First-principles data

crystal & case & method & remark & projectile depth at 21.3 fs [angstrom] & projectile depth at 24.7 fs [angstrom] & projectile depth at 33.9 fs [angstrom] & projectile depth at 44.3 fs [angstrom] & projectile depth at 187.4 fs [angstrom] & projectile depth at 355.4 fs [angstrom] \\
\hline
Cl-passivated 2×1 Si(100) surface with each dimer atom capped by a single Cl & one impact of a neutral 75 eV Ar atom, incident along the normal, aimed at a point 0.1 Å from the middle of the widest gap between the top atoms, on a line that passes 1.90 Å from Si 1.2 Å below the top and 0.15 Å from Si 2.5 Å below the top, slab at 0 K, depths below the host's highest atom, negative above it & r2SCAN molecular dynamics & the slab is thin for this impact; one trajectory, not a mean & -0.71 & -0.06 & 1.44 & 1.88 & 3.92 & 3.60 \\